DFT results

BaLi3 (Fm-3m) / PBEsol (remark: doubtful: the cell and its end members may not have kept one structure) / energy of mixing from Ba and Li in the Im-3m structure 119.2 meV/atom